Calculated properties

Q: What does ωB97X-D3(BJ) give for gaseous WPhCl5⁺ (doublet, cation of: pentachloro(phenyl)tungsten)?
A: The min. Hirshfeld spin on one Cl atom is 0.01 and the highest Hirshfeld-partitioned spin population at a single Cl center is 0.23.

Q: What does ωB97X-D3(BJ) give for gaseous V(CF3)Cl3 (name: trichloro(trifluoromethyl)vanadium)?
A: The min. Hirshfeld spin on one Cl atom is -0.02 and the highest Hirshfeld-partitioned spin population at a single Cl center is 0.04.

Task: estimate the ωB97X-D3(BJ) result for gaseous HfHCl3⁺ (doublet, cation of: trichlorohydridohafnium).
Answer: min. Hirshfeld spin on one Cl atom 0.00 and highest Hirshfeld-partitioned spin population at a single Cl center 0.36

Q: What does ωB97X-D3(BJ) give for gaseous B(iPr)Cl2⁺ (doublet, cation of: dichloro(isopropyl)borane)?
A: The min. Hirshfeld spin on one Cl atom is 0.08 and the highest Hirshfeld-partitioned spin population at a single Cl center is 0.12.

Task: estimate the ωB97X-D3(BJ) result for gaseous RuFCl3⁺ (doublet, cation of: trichlorofluororuthenium).
Answer: min. Hirshfeld spin on one Cl atom 0.11 and highest Hirshfeld-partitioned spin population at a single Cl center 0.12

Task: estimate the ωB97X-D3(BJ) result for gaseous W(iPr)Cl5⁻ (doublet, anion of: pentachloro(isopropyl)tungsten).
Answer: min. Hirshfeld spin on one Cl atom 0.02 and highest Hirshfeld-partitioned spin population at a single Cl center 0.07

Task: estimate the ωB97X-D3(BJ) result for gaseous SnFCl3⁺ (doublet, cation of: trichlorofluorotin).
Answer: min. Hirshfeld spin on one Cl atom -0.01 and highest Hirshfeld-partitioned spin population at a single Cl center 0.50

Task: estimate the ωB97X-D3(BJ) result for gaseous TiHCl3⁺ (doublet, rearranged, cation of: trichlorohydridotitanium).
Answer: min. Hirshfeld spin on one Cl atom 0.00 and highest Hirshfeld-partitioned spin population at a single Cl center 0.02

Task: estimate the ωB97X-D3(BJ) result for gaseous MoSCl3 (name: trichlorosulfidomolybdenum).
Answer: min. Hirshfeld spin on one Cl atom 0.03 and highest Hirshfeld-partitioned spin population at a single Cl center 0.10

Q: What does ωB97X-D3(BJ) give for gaseous [(ZnCl2)2]⁻ (doublet, rearranged, anion of: zinc dichloride dimer)?
A: The min. Hirshfeld spin on one Cl atom is 0.00 and the highest Hirshfeld-partitioned spin population at a single Cl center is 0.06.

Task: estimate the ωB97X-D3(BJ) result for gaseous Sn(CH2SiMe3)Cl3⁻ (doublet, anion of: trichloro(trimethylsilylmethyl)tin).
Answer: min. Hirshfeld spin on one Cl atom 0.06 and highest Hirshfeld-partitioned spin population at a single Cl center 0.17